DFT results

We ran rev-vdW-DF2 on r²SCAN+rVV10 geometries on the reaction Si-O + HF → Si-F + H-O of one molecule with one Si-O bond in fluorosilicate glass (SiOF) with 7 atomic percent fluorine (model composition Si36F8O68) (for one 1.63 Å Si–O bond chosen for its low-energy transition state, attacked Si coordinated by 4 O, leaving O by 2 Si, Si–O–Si angle 132°) (remark: barely checked against measurements; the glass is a bond-switching model; probably about 0.2 eV too low, to judge by coupled cluster on molecules; the highest of 2 saddles) and found that its relative TS energy ΔE_TS (w.r.t. the gas-phase reactant and guest-free glass) is 0.60 eV and its reaction barrier measured from the molecule's most stable state beside the bond is 1.03 eV.
We ran rev-vdW-DF2 on an ordered monolayer of the alkene C4H8 (Si-H* + R-CH=CH2 → Si-CH2CH2R*, R = ethyl) on Si(100)-(2×1), with one H on each dimer atom (3.38 molecules per nm², 2 per cell) (remark: not checked against measurements) and found that its energy of reaction per attached molecule starting from the unfunctionalised substrate and the gas (negative if downhill) is -1.56 eV and its SAM formation energy per area vs the unfunctionalized surface and gas-phase precursor (favorable when negative) is -5.3 eV/nm².
We ran RPBE ΔSCF on r²SCAN+rVV10 geometries on a surface Co atom (bonded to 9 Co, and to C of the adsorbate; 0.1 Å above the adsorbate-free surface's top heavy atom) beside reacted MgCp2 (split into C5H5Mg (on Co) and C5H5 (on Co)) on uncovered (0001) face of cobalt (areal coverage of 1.19 per square nanometer) (remark: its lab check passed, but had no case like this; its calibration, in a metal, may not carry over; other products may be lower; about the mean of a spin-split line) and found that its binding energy E_b of the cobalt 2p3/2 level with respect to the Fermi energy after calibration to one experimental line is 778.18 eV.
When the O-site F dopant in amorphous InGaZnO (In/Ga/Zn = 1/1/2) (for E_F at the conduction band minimum and ½F2 and ½O2 reservoirs, at the oxygen site formerly bound to zinc at 1.88 and 1.88 Å and indium at 2.08 Å) is calculated with HISS (remark: a learned potential made the glass; not checked against measurements; one site in one model; may include the glass's own relaxation), the E_f (q = +1) is -0.54 eV.
We ran LAK on r²SCAN geometries on an O atom (bonded to 1 Ga and 2 Zn; 3.29 Å from the defect) at an O vacancy holding one H (charge +1; as H on metal; the missing O was bonded to 4 Zn; nearest metals Zn at 1.9 Å, Zn at 2.1 Å, Zn at 2.4 Å, Zn at 2.8 Å and Zn at 2.9 Å) in amorphous oxide with a metal composition of In:Ga:Zn = 1:1:4 (remark: such values missed their lab check; a learned potential made the glass) and found that its C_Q(¹⁷O) is -3.59 MHz.
We ran LC-ωPBE-D3(BJ)/SMD//B3LYP-D4 with no outer waters on the reaction [MoOCl2(H2O)3] (distorted octahedral, S = 0) → [MoOCl2(H2O)2] (trigonal bipyramidal, S = 0) in water (any H2O consumed or released counted as liquid water) (remark: not checked against measurements) and found that its standard Gibbs energy change at 25 °C is 4.6 kJ/mol.
When aqueous [Ru(C10H12N2O8)(H2O)]⁻ (octahedral, doublet, ligand bound by 2 amine N and 3 carboxyl O; ligand, in any protonation state: ethylenediaminetetraacetate) is calculated with B3LYP-D4/C-PCM with no outer waters, the highest ν_harm is 3787 cm-1.
We ran a collision-limit estimate on ωB97M(2)//PBE0-D3(BJ) on the gas-phase reaction InMe2(iPr-amd) → InMe2 + iPr-amd (iPr-amd: N,N'-diisopropylacetamidinato) (remark: not checked against measurements) and found that its log10 of the upper limit to the high-pressure-limit rate constant (s⁻¹) at 200 °C is -20.9, its log10 of the upper limit to the high-pressure-limit rate constant (s⁻¹) at 300 °C is -13.6 and its log10 of the upper limit to the high-pressure-limit rate constant (s⁻¹) at 400 °C is -8.5.
When the reaction Ru(tmm)(CO)3 → Ru(tmm)(CO)2* + CO (Ru(tmm)(CO)3 = tricarbonyl(trimethylenemethane)ruthenium) at a full inhibitor layer of aniline (bound by aniline + OH* → C6H6N* + H2O; 3.9 per nm²), less one molecule per cell, on amorphous Ta2O5 film surface with an areal OH density of 4.7/nm² (slab cell with a surface area of 1.27 nm²) is calculated with ωB97M-V//r²SCAN+rVV10 (remark: not checked against measurements; one patch of a glass that a learned potential made; the slab has a lower form), the apparent barrier (transition state vs. separated reactants) is 1.22 eV, the transition-state energy relative to the adsorbed state is 1.95 eV, the transition-state energy difference between the inhibited and uninhibited surfaces (inhibited − uninhibited, each at its best site) is 0.59 eV, the energy of the adsorbed products relative to the separated reactants is 0.71 eV and the reaction energy to the fully separated products, referenced to the separated reactants is 0.82 eV.
We ran r²SCAN on HSE06 geometries on the C_N–v_O complex in sinoite (Si2N2O) (charge 0, spin 1/2, about C1 symmetry, nucleus: Si with 1 O at 1.63 Å and 3 N at 1.71 to 1.73 Å, 4.43 Å from the atom with the most spin) (remark: the isotropic part lacks core polarization) and found that its ²⁹Si Fermi contact term is -7.20 MHz and its anisotropic ²⁹Si hyperfine constant b (A∥ = a + 2b) is -0.71 MHz.
When a C atom (bonded to 3 H and C) of intact adsorbed EtSH on clean NiAl(110) (areal coverage of 1.08 per square nanometer) is calculated with r²SCAN+rVV10, the bond length d(C-H) is 1.09 Å, the C–C bond length is 1.51 Å and the vertical offset Δz from the highest non-H atom of the pre-adsorption surface is 4.7 Å.
When the reaction HF(g) → HF(surface, split or whole) on rearranged, initially bare monoclinic HfO2(001) surface at an adsorbed HF coverage of 8.5 nm⁻² (A = 1.05 nm² per surface cell) is calculated with (RPA+rSE)@PBEsol//r²SCAN+rVV10 (remark: not checked against measurements; a rebuilt layer, which a real surface needn't reach; rSE may overbind here), the mean ΔE_rxn from zero up to this coverage is -2.00 eV.
We ran DFT (r2SCAN) on an O atom (bonded to 1 In and 3 Zn; 2.63 Å from the defect) at interstitial H (charge -1; as a hydroxyl; nearest metals Zn at 2.3 Å, Zn at 2.4 Å, Zn at 2.5 Å, Zn at 2.7 Å and Zn at 2.9 Å) in amorphous In-Zn-O with In:Zn = 1:3 (remark: such values missed their lab check; a learned potential made the glass; it may ionize in a larger cell; metals trap two of the electrons, and in HSE06 such forms are almost never as stable as charge +1; includes a lasting rearrangement of the glass) and found that its C_Q(¹⁷O) is 2.74 MHz and its electric field gradient asymmetry parameter is 0.12.
When Ru(cyclo[CH2CHCHCHCHCH])(cymene) adsorbed on Ru(0001) (cymene: p-cymene) is calculated with rev-vdW-DF2 (remark: this method missed its lab check), the reaction energy of formation from solid ruthenium, gaseous CH4 and gaseous H2 is 12.11 eV.
We ran DFT (r2SCAN) on an O atom (bonded to 3 In and 1 Zn; 3.13 Å from the defect) at an O vacancy (charge 0; the missing O was bonded to 2 In and 2 Zn; nearest metals Zn at 1.5 Å, Zn at 1.9 Å, In at 1.9 Å, In at 2.4 Å and Ga at 3.5 Å) in a-InGaZnO4 cooled at a rate of 270 × 10¹² K/s (remark: such values missed their lab check; a learned potential made the glass) and found that its C_Q(¹⁷O) is -2.43 MHz and its electric field gradient asymmetry parameter is 0.15.
We ran rev-vdW-DF2 on r²SCAN+rVV10 geometries on the reaction Si-O + NH3 → Si-NH2 + H-O of one molecule with one Si-O bond in amorphous Si4O5N2 (lowest found in a search over such bonds) (remark: barely checked against measurements; a learned potential made the glass; probably about 0.2 eV too low, to judge by coupled cluster on molecules) and found that its relative TS energy ΔE_TS (w.r.t. the gas-phase reactant and guest-free glass) is 0.43 eV.
We ran PBE0-D3(BJ)//ωB97X-D3(BJ) on the gas-phase dissociative electron attachment e⁻ + S(OH)(OiPr) → S(OH) + OiPr⁻ (remark: not checked against measurements) and found that its thermochemical threshold at 0 K is 1.05 eV.
When Mo(CO)6* → Mo(CO)5* + CO* on Mo(110) precovered with 4.6 H atoms/nm² (lateral cell area: 1.75 nm²) is calculated with rev-vdW-DF2 (remark: this method missed its lab check on clean surfaces' barriers), the activation barrier relative to the adsorbed reactant is 0.08 eV, the transition-state energy referenced to the vapor-phase reactant is -4.61 eV and the transition-state energy relative to that on the clean surface, both referenced to the gas phase is -0.01 eV.
When Ga-N bond breaking by OH⁻(aq) in GaN modeled as a GaCl2(H2O)-NH2 cluster (extra explicit H2O: 3, etchant: 1 mol/L, reaction type: hydrolysis) is calculated with ωB97M-V/C-PCM//B3LYP-D4 (remark: this method missed its lab check; the metal has fewer neighbors than in many solids, so may react far more easily than its film; the metal may hold too few waters; ωB97M-V's barriers on metals are below measured ones), the activation free energy at 25 °C (largest rise from the reactants or any earlier minimum) is 26.5 kJ/mol and the base-10 logarithm of the per-bond Eyring rate in s⁻¹ at 25 °C and an etchant concentration of 1 mol L⁻¹ is 8.2.
We ran r²SCAN+rVV10 on Ta(NtBu)(NEt2)3 adsorbed on bare NiSi(010), in the setting Pnma, whose b is the shortest axis (associative (non-dissociative) adsorption at 0.44 nm⁻²) (remark: the thin slab distorts; the surface is metastable, as it has a lower form) and found that its deformation energy of the surface is 0.93 eV, its adsorbate distortion energy is 1.49 eV, its adsorbate-surface interaction energy E_int at the adsorbed geometry is -4.69 eV and its nonlocal dispersion contribution to the adsorption energy is -1.40 eV.
We ran PBE0-D3(BJ)//ωB97X-D3(BJ) on the gas-phase DEA channel GeH2(NH3) + e⁻ → GeH(NH3)⁻ (as loosely bound fragments) + H (remark: not checked against measurements) and found that its thermochemical threshold at 0 K is 2.33 eV.
We ran hybrid DFT (HSE06) on a Ru_i center in GaP (remark: a lower state may be missing; this method missed its lab check on levels) and found that its zero-phonon energy for electron capture at a centre of charge +1 is 1.31 eV, its reorganization energy for electron capture by the q = +1 defect is 0.21 eV, its mean energy of the phonons coupled to electron capture by a center of charge +1 is 28 meV, its lower limit of the Huang-Rhys parameter for electron capture at q = +1 is 7.4, its classical electron capture barrier ΔE_b (initial charge +1) is 1.48 eV and its photoluminescence peak energy for radiative recombination of a conduction-band electron with the defect in charge state +1 is 1.10 eV.
We ran ωB97M-V//ωB97X-D3(BJ) on the gas-phase ligand exchange CrO2Cl2 + Zn(C2H5)2 → CrO2(C2H5)Cl + Zn(C2H5)Cl (remark: not checked against measurements; a species has a lower, rearranged form) and found that its ΔH of reaction at 298 K is -109.3 kJ/mol, its reaction Gibbs free energy (T = 100 °C, p = 1 bar) is -111.0 kJ/mol, its reaction Gibbs free energy (T = 200 °C, p = 1 bar) is -111.6 kJ/mol, its reaction Gibbs free energy (T = 300 °C, p = 1 bar) is -112.3 kJ/mol and its reaction Gibbs free energy (T = 400 °C, p = 1 bar) is -113.0 kJ/mol.
We ran PBE0-D3(BJ)//ωB97X-D3(BJ) on the gas-phase reaction Hf(CH3O)(MeCp)2(CH3) + C6H5OH → Hf(OC6H5)(CH3O)(MeCp)2 + CH4 (second reactant: a molecular model of a phenolic hydroxyl; surface modeled: an oxidised carbon mask, or a resist) (remark: not checked against measurements) and found that its ΔH‡(298 K) relative to separated reactants on the singlet surface is 25.1 kJ/mol.